Calculations on Sn<sub>9</sub>Ge<sub>3</sub>O<sub>16</sub> (C222, orthorhombic) (at the lattice parameters of Sn<sub>9</sub>Pb<sub>3</sub>O<sub>16</sub>) with SCAN yield a mean electron effective mass of 0.36 m_e. With MACE-MPA-0 (machine-learned potential), we obtain for HfIn<sub>3</sub>N<sub>4</sub> (Pm-3m, cubic) a volume of 13 Å³/atom. With PBEsol, we obtain for PdZn<sub>3</sub> (P-6m2, hexagonal) an elastic Debye temperature of 288.7 K. With RPBE, we obtain for Fe2CoPd (P4/mmm) a density of states within about 0.2 eV of the Fermi level of 0.618 states/eV per atom, a mean Fermi velocity of 3.725 10⁵ m/s, a spin polarisation near the Fermi level of -56.30 % and a largest spin moment on one atom of 3.006 μB.